Computed values

| compound | case | functional | remark | average initial-state N 1s core-level shift (CLS, binding-energy scale) from pristine bulk for 2 atoms in the shell 2.5 Å from the defect center, lower in value of the shell's 2 environments [eV] | N 1s BE(defective) − BE(pristine), initial state only, single atom, higher-valued of 2 kinds of site at 2.5 Å from the defect centre [eV] | initial-state N 1s core-level shift (CLS) in binding energy vs. pristine bulk, mean over 2 atoms 3.6 Å from the defect centre [eV] | initial-state N 1s core-level shift (CLS) in binding energy vs. pristine bulk, mean over 2 atoms 3.9 Å from the defect centre [eV] |
|---|---|---|---|---|---|---|---|
| aluminum nitride | Zn<sub>Al</sub>-O<sub>N</sub> pair, charge 0 | r2SCAN | such values missed their lab check | -0.28 | -0.18 | 0.15 | 0.11 |